First-principles data

ωB97M-V//r2SCAN+rVV10 predicts that N2 on 1 ML H-capped 4H-SiC(0001) (one H atop each top Si) (molecularly adsorbed at 1.02 per nm²) (remark: not checked against measurements) has an E_ads (negative for stable adsorption) of -0.08 eV.
ωB97M-V//r2SCAN+rVV10 predicts that SiMe3Cl adsorbed on GaAs(100)-(2×2), ending in As-S pairs (coverage 0.78 per nm², intact) (remark: not checked against measurements) has an E_ads (negative for stable adsorption) of -0.71 eV.
r2SCAN+rVV10 in VASP predicts that adsorption of SiH2Cl2 on InP(100)-(2×2) with P–P dimers, each bonded to one H (molecularly adsorbed at 0.72 per nm²) (remark: not checked against measurements; at best metastable, as a reacted form is lower in r2SCAN+rVV10) has an E_ads (negative for stable adsorption) of -0.51 eV.
RPBE-D3//r2SCAN+rVV10 gives aniline adsorbed on hydroxylated MgO(111), with 13.1 bridging OH per nm² (molecularly adsorbed at 1.09 per nm²) (remark: not checked against measurements) an E_ads (negative for stable adsorption) of -0.73 eV.
RPBE//rev-vdW-DF2 predicts that Ir(C2H4)2(C5H7O2) on Si-precovered Ir(211) (2.2 Si per nm²) (1.82 nm² cell, acac: acetylacetonate) (remark: the same calculation in rev-vdW-DF2 missed its lab check on clean surfaces; an adsorbed state may be short-lived) has an adsorption energy (negative values indicate binding) of -0.85 eV.
ωB97M-V//r2SCAN+rVV10 gives RuCp2 adsorbed on α-cristobalite SiO2(101) with 4.9 NH2 per nm² (molecularly adsorbed at 0.61 per nm²) (remark: not checked against measurements; the surface is metastable, as it has a lower form) an E_ads (negative for stable adsorption) of -0.84 eV.
HSE06-D3//r2SCAN+rVV10 gives O2* on rutile GeO2(110) fluorinated with 5.6 on-top and 5.6 bridging F per nm² (molecularly adsorbed at 0.93 per nm²) (remark: not checked against measurements; depends on the slab's thickness) an E_ads (negative for stable adsorption) of -0.10 eV.
optB88-vdW//rev-vdW-DF2 gives ZrF4 adsorbed on Al-terminated D023-ZrAl3(110) (remark: the same calculation in rev-vdW-DF2 missed its lab check) an adsorption energy (negative values indicate binding) of -2.27 eV and a formation energy referenced to solid Zr and gas-phase HF and H2 of -8.98 eV.
r2SCAN+rVV10 predicts that XeF2 adsorbed on fluorinated rutile SnO2(110), with 4.7 terminal F and 4.7 bridging F per nm² (coverage 0.78 per nm², intact) (remark: not checked against measurements; depends on the slab's thickness) has an E_ads (negative for stable adsorption) of -0.48 eV.
RPBE//rev-vdW-DF2 predicts that atomic I adsorbed on Al-terminated γ-TiAl(110) precovered with 17.5 Al per nm² (supercell area of 1.37 nm²) (remark: the same calculation in rev-vdW-DF2 missed its lab check on clean surfaces) has an adsorption energy (negative values indicate binding) of -2.50 eV and a ΔΔE_ads vs. clean surface (positive = weaker binding) of -0.31 eV.
rev-vdW-DF2 gives adsorbed cyclo[CH2CH2CH2CHCH] on η2-phase CuAl(001) with Al/Cu termination (lattice axes ordered b < c < a) (remark: this method missed its lab check) an adsorption energy (negative values indicate binding) of -1.30 eV and an energy of formation from CH4(g) and H2(g) of 3.51 eV.
rev-vdW-DF2 predicts that CH3OH on Ru(10-15) precovered with C(CH2)3 (trimethylenemethane) at 2.2 per nm² (1.35 nm² cell, tmm: trimethylenemethane) (remark: this method missed its lab check on clean surfaces; the layer rearranges into a lower form than its reference; the layer has a lower arrangement that the search missed; the search may have missed a lower arrangement of the layer) has an adsorption energy (negative values indicate binding) of -0.80 eV and a ΔΔE_ads vs. clean surface (positive = weaker binding) of 0.22 eV.
RPBE//rev-vdW-DF2 predicts that MoOBr on Mo3Si(110) with Si termination and an O precoverage of 8.9 per nm² (supercell area of 1.35 nm²) (remark: the same calculation in rev-vdW-DF2 missed its lab check on clean surfaces; the surface itself rearranges; the layer has a lower arrangement that the search missed) has an adsorption energy (negative values indicate binding) of -3.48 eV.
r2SCAN+rVV10//rev-vdW-DF2 predicts that SiCl3I adsorbed on Si-terminated Mo5Si3(110) (remark: the same calculation in rev-vdW-DF2 missed its lab check) has an adsorption energy (negative values indicate binding) of -0.65 eV and an energy of formation from HCl(g), SiH4(g), HI(g) and H2(g) of -3.79 eV.
RPBE//rev-vdW-DF2 gives SiH3CH3 on tetragonal WSi2(112), Si-terminated, precovered with CH3 (4.8 nm⁻²) (supercell area of 1.24 nm²) (remark: the same calculation in rev-vdW-DF2 missed its lab check on clean surfaces) an adsorption energy (negative values indicate binding) of 0.17 eV and a ΔΔE_ads vs. clean surface (positive = weaker binding) of 0.02 eV.
rev-vdW-DF2//r2SCAN+rVV10 predicts that W(NtBu)2(NMe2)2 adsorbed on a free monolayer of WS2 (molecularly adsorbed at 0.72 per nm²) (remark: not checked against measurements) has an E_ads (negative for stable adsorption) of -0.80 eV.
rev-vdW-DF2 gives HBr adsorbed on Br-precovered Mo(321) with 6.3 Br atoms per nm² (supercell area of 1.11 nm²) (remark: this method missed its lab check on clean surfaces) an adsorption energy (negative values indicate binding) of -0.21 eV.
r2SCAN+rVV10//rev-vdW-DF2 predicts that SiCl4 on tetragonal MoSi2(112), Si-terminated, precovered with N(CH3)2 (4.0 nm⁻²) (supercell area of 1.24 nm²) (remark: the same calculation in rev-vdW-DF2 missed its lab check on clean surfaces) has an adsorption energy (negative values indicate binding) of -0.42 eV and a ΔΔE_ads vs. clean surface (positive = weaker binding) of 0.01 eV.
rev-vdW-DF2//r2SCAN+rVV10 predicts that Pt(MeCp)Me3 adsorbed on bare hexagonal La2O3(0001) (molecularly adsorbed at 0.83 per nm²) (remark: not checked against measurements) has an E_ads (negative for stable adsorption) of -0.63 eV.
r2SCAN+rVV10 predicts that adsorbed H2 on fluorinated bixbyite-phase In2O3(111) with a bridging F density of 3.4 nm⁻² (molecularly adsorbed at 0.56 per nm²) (remark: not checked against measurements) has an E_ads (negative for stable adsorption) of -0.15 eV.
RPBE-D3//r2SCAN+rVV10 gives H2 on clean In0.5Ga0.5As(110) (molecularly adsorbed at 0.69 per nm²) (remark: the same calculation in r2SCAN+rVV10 missed its lab check; the alloy is an ordered stand-in) an E_ads (negative for stable adsorption) of -0.07 eV.
rev-vdW-DF2//r2SCAN+rVV10 gives Ti(NMe2)4 adsorbed on Si0.5Ge0.5(100), with OH on each dimer's Si and H on its Ge, on alternate sides of the row (coverage 0.82 per nm², intact) (remark: not checked against measurements; one random arrangement of the alloy) an E_ads (negative for stable adsorption) of -0.91 eV.
ωB97M-V//r2SCAN+rVV10 gives iPrOH adsorbed on hydroxylated monoclinic HfO2(001), with 7.6 bridging OH per nm² (molecularly adsorbed at 0.95 per nm²) (remark: not checked against measurements) an E_ads (negative for stable adsorption) of -1.30 eV.
rev-vdW-DF2//r2SCAN+rVV10 gives pyridine adsorbed on fluorinated α-Al2O3(1-102), with 8.2 terminal F and 8.2 bridging F per nm² (molecularly adsorbed at 0.82 per nm²) (remark: not checked against measurements; the surface is metastable, as it has a lower form; a bond of the surface opens) an E_ads (negative for stable adsorption) of -2.38 eV.
r2SCAN+rVV10//rev-vdW-DF2 gives AlI adsorbed on the mixed aluminum/rhodium-terminated (110) face of RhAl already covered with 8.9 oxygen atoms per square nanometer (supercell area of 1.01 nm²) (remark: the same calculation in rev-vdW-DF2 missed its lab check on clean surfaces; the surface itself rearranges; may include a further rebuilding of the surface) an adsorption energy (negative values indicate binding) of -4.61 eV and a ΔΔE_ads vs. clean surface (positive = weaker binding) of -0.99 eV.
rev-vdW-DF2 predicts that Cl* on Rh(100) (remark: this method missed its lab check) has an adsorption energy (negative values indicate binding) of -3.83 eV and an energy of formation from HCl(g) and H2(g) of -1.56 eV.
r2SCAN+rVV10//rev-vdW-DF2 predicts that SiH2I2 on CoSi2(111) with Si termination and an Co precoverage of 5.4 per nm² (supercell area of 1.12 nm²) (remark: the same calculation in rev-vdW-DF2 missed its lab check on clean surfaces; may include the slab's own magnetism; an adsorbed state may be short-lived; it may split as it lands) has an adsorption energy (negative values indicate binding) of -2.98 eV.
r2SCAN+rVV10 gives Ta(NtBu)(NEt2)3 adsorbed on bare wurtzite ZnO(10-10) (molecularly adsorbed at 0.54 per nm²) (remark: not checked against measurements) an E_ads (negative for stable adsorption) of -3.17 eV.
rev-vdW-DF2 predicts that Al(dmap)(CH3)2 adsorbed on Al/Ni-terminated NiAl(110) precovered with 2.4 dmap per nm² (1.64 nm² cell, dmap: 1-dimethylamino-2-propoxide) (remark: this method missed its lab check on clean surfaces; the layer has a lower arrangement that the search missed) has an adsorption energy (negative values indicate binding) of -0.53 eV.
rev-vdW-DF2 gives CH3 adsorbed on Ru/Si-terminated CsCl-type RuSi(110) precovered with 16.5 Ru per nm² (supercell area of 0.97 nm²) (remark: this method missed its lab check on clean surfaces; the program warned about an electronic state) an adsorption energy (negative values indicate binding) of -2.78 eV and a ΔΔE_ads vs. clean surface (positive = weaker binding) of -0.94 eV.
rev-vdW-DF2 predicts that ZrCl4 adsorbed on the clean Ag(111) surface (molecularly adsorbed at 0.87 per nm²) (remark: the same calculation in r2SCAN+rVV10 missed its lab check) has an E_ads (negative for stable adsorption) of -0.45 eV.
rev-vdW-DF2 gives Ga(CH3)3 on bare Nb(110) (molecularly adsorbed at 0.81 per nm²) (remark: the same calculation in r2SCAN+rVV10 missed its lab check; at best metastable, as a reacted form is lower in r2SCAN+rVV10) an E_ads (negative for stable adsorption) of -1.64 eV.